Computed values

With HSE06 hybrid DFT, we obtain for Ni$_2$IrSb$_6$(11$\bar{2}$0) surface in P$\bar{3}$1m (film 13.3 angstroms in thickness) (remark: doubtful: it includes the strain energy of another functional's geometry) a specific surface energy of 1.13 J m⁻².
With GGA-PBEsol, we obtain for Mn$_3$Nb$_2$Ti(110) surface in P4/mmm (film 4.2 angstroms in thickness) a net spin moment of 0.61 Bohr magnetons per atom.
Calculations on Sn$_3$Mg$_4$(100) surface in Immm (film 8.1 angstroms in thickness) with HSEsol (remark: doubtful: it includes the strain energy of another functional's geometry) yield a specific surface energy of 0.70 J m⁻².
With r2SCAN meta-GGA, we obtain for a silicon-for-oxygen substitution (next to 2 Mo and 1 Ni) in wolframite-type MoNiO$_4$ in P2/c (on 1 of 32 sublattice sites) (remark: not the ground state) an a-axis lattice constant of 4.598 angstrom, a b-axis lattice constant of 5.688 angstrom, a c of 4.937 angstrom and a relative variation of the volume per atom of 2.592 %.